formula; symmetry; system; theory; result
zinc-blende CdSe; F-43m; +1% biaxial strain in the (110) plane; PET-MAD-S 1.6 (machine-learned potential); "strain energy per atom 1.245 meV per atom; average of the two in-plane principal stresses (tension taken as positive) 0.721 GPa"
MgZnS2; P3m1; +2.4% biaxial strain in the (0001) plane, other dimensions held; r²SCAN; "strain energy per atom 11.04 meV per atom; average of the two in-plane principal stresses (tension taken as positive) 3.411 GPa"
monoclinic Zn3CdSe3Te; Cm, no. 8; [001] axis strained uniaxially by +1.5%; r²SCAN; "strain energy per atom 1.074 meV per atom; σ_uniaxial (tensile > 0) 0.896 GPa"
trigonal ordered Ga0.5Al0.5P; P3m1, no. 156; [11-20] axis strained uniaxially by +3%; r²SCAN; "strain energy per atom 7.766 meV per atom; σ_uniaxial (tensile > 0) 4.066 GPa"
NiAs-type MgSe; -; +2% (0001) biaxial strain; r²SCAN; "strain energy per atom 7.707 meV per atom; average of the two in-plane principal stresses (tension taken as positive) 2.966 GPa"
Pb3O4; Pbam; +3% uniaxial strain along [010]; GGA-PBEsol; "strain energy per atom 3.450 meV per atom; σ_uniaxial (tensile > 0) 2.137 GPa"
tetragonal ordered AlP0.8As0.2; I-4m2, no. 119; [100] axis strained uniaxially by -2.4%; GGA-PBEsol; "strain energy per atom 4.724 meV per atom; σ_uniaxial (tensile > 0) -2.999 GPa"
trigonal NbTaSi2C4; P3m1, no. 156; -4.5% biaxial (10-10) strain at constant perpendicular cell length; HSE; "strain energy per atom 88.14 meV per atom; average of the two in-plane principal stresses (tension taken as positive) -28.37 GPa"